Calculated properties

With ωB97M-V with measured sublimation enthalpies, we obtain for the reaction 5/2 [Al(N(CH3)2)3]2(g) + TaCl5(g) → Ta(s) + 5 Al(N(CH3)2)2Cl(g) + 5 CH3NCH2(g) + 5/2 H2(g) (remark: this method missed its lab check) a reaction enthalpy at 298 K of 9.69 eV.
With harmonic transition-state theory on rev-vdW-DF2, we obtain for the reaction Al(CH3)2ClF* → Al(CH3)2Cl* + F* on Al-terminated Al3Ta(110) (remark: this method missed its lab check on barriers; the barrier may be too low, as DFT didn't follow the whole path) a log10 of the forward rate constant in s⁻¹ (200 °C) of 1.7, a log10 of the forward rate constant in s⁻¹ (300 °C) of 3.6, a log10 of the forward rate constant in s⁻¹ (400 °C) of 4.9 and a log10 of the backward rate constant in s⁻¹ (300 °C, per site at unit coverages) of 6.3.
With HSE06 on r2SCAN geometries, we obtain for an In atom (neighbours O at 2.13, 2.13, 2.14, 2.27 and 2.29 Å; nearest metal In at 2.98 Å; 2.21 Å from the defect) at an O vacancy (charge +1; the missing O was bonded to 2 In and 2 Zn; nearest metals In at 2.0 Å, Zn at 2.1 Å, In at 2.2 Å, Zn at 2.9 Å and Zn at 3.5 Å) in amorphous indium-zinc oxide (1:2 In:Zn) (remark: not checked against measurements; a learned potential made the glass; it may ionize in a larger cell; this method's Ga and In couplings were 30 to 70% too small in two measured radicals; the isotropic part lacks core polarization; this form is never the stable one in HSE06) an isotropic ¹¹⁵In hyperfine coupling of 1027 MHz, a principal ¹¹⁵In hyperfine value (smallest in size) of 996 MHz, a principal ¹¹⁵In hyperfine value (middle in size) of 997 MHz and a principal ¹¹⁵In hyperfine value (largest in size) of 1089 MHz.
Calculations on the reaction C3H8(g) → CH(CH3)2* + H* (dissociative adsorption; CH(CH3)2 goes to the Si atom and H to the C atom) at two bonded surface atoms (bare Si and bare C) on 4H-SiC(11-20) with H on all other sites (1.07 nm² cell) with r2SCAN+rVV10 yield a C-Si distance at the transition state (a bond that the reaction forms) of 2.30 Å, a H-C distance at the transition state (a bond that the reaction forms) of 1.59 Å, a C-H distance at the transition state (a bond that the reaction breaks) of 1.36 Å and a lower bound on the transition state's imaginary frequency of 1368 cm-1.
Calculations on a Ga atom (neighbours O at 1.78, 1.88 and 1.93 Å; nearest metal Ga at 2.97 Å; 1.7 Å from the defect) with the most spin in its sphere at an O vacancy (charge +1; the missing O was bonded to 4 Ga; nearest metals Ga at 1.7 Å, Ga at 2.1 Å, Ga at 2.2 Å, Ga at 2.3 Å and Ga at 3.3 Å) in Ga<sub>2</sub>O<sub>3</sub> (amorphous) with LAK on r2SCAN geometries (remark: not checked against measurements; a learned potential made the glass; the isotropic part lacks core polarization; this form is never the stable one in HSE06) yield an isotropic ⁶⁹Ga hyperfine coupling of 2763 MHz, a principal ⁶⁹Ga hyperfine value (smallest in size) of 2680 MHz, a principal ⁶⁹Ga hyperfine value (middle in size) of 2681 MHz and a principal ⁶⁹Ga hyperfine value (largest in size) of 2928 MHz.
Calculations on the gas-phase oxidative addition Rh(hfac)(CO) + SiH4 → RhH(SiH3)(hfac)(CO) (hfac: hexafluoroacetylacetonate) with ωB97X-D3(BJ) yield a Si-H distance (broken bond, in the product) of 1.98 Å, a Si-H Mayer bond order (broken bond, in the product) of 0.24, a Rh-Si distance (new bond in the product) of 2.30 Å, a Rh-Si Mayer bond order (new bond in the product) of 0.93, a Rh-H distance (new bond in the product) of 1.56 Å and a Rh-H Mayer bond order (new bond in the product) of 0.73.
Calculations on the reaction [C4H9O3P]H* + MoOCl4 → [C4H9O3P]MoOCl3* + HCl at a full inhibitor layer of butylphosphonic acid (bound by BuPO3H2 + OH* → PC4H10O3* + H2O; 5.4 per nm²), less one molecule per cell, on a-Al<sub>2</sub>O<sub>3</sub> slab with 7.2 surface OH per nm² (1.11 nm² cell, gas at 10 Pa) with transition-state theory on r2SCAN+rVV10 (remark: not checked against measurements; one patch of a glass that a learned potential made; the reference layer relaxed to a lower form; the slab has a lower form; with estimated vibrations) yield a Arrhenius activation energy of the reaction from the adsorbed state (400 °C) of 1.12 eV, a log10 of the prefactor of the reaction from the adsorbed state in s⁻¹ (400 °C) of 11.9, a log10 of the rate constant of the reaction from the adsorbed state in s⁻¹ (400 °C) of 3.5 and a log10 of the reaction probability per collision (400 °C) of -6.7.
With rev-vdW-DF2//r2SCAN+rVV10, we obtain for the reaction N-H* + Ru(dmpd)2 → N-Ru(dmpd)* + Hdmpd (Ru(dmpd)2 = bis(2,4-dimethylpentadienyl)ruthenium) at a full inhibitor layer of acetic acid (bound by AcOH + NH2* → C2H3O2* + NH3; 4.3 per nm²) on non-crystalline Si<sub>3</sub>N<sub>4</sub> with 4.3 surface NH<sub>2</sub> and 4.3 surface NH per square nanometer (1.16 nm² cell) (remark: not checked against measurements; its edge-sharing tetrahedra may be unusually reactive; one patch of a glass that a learned potential made; the slab has a lower form) a reaction energy (from the separated reactants to the separated products) of 1.73 eV.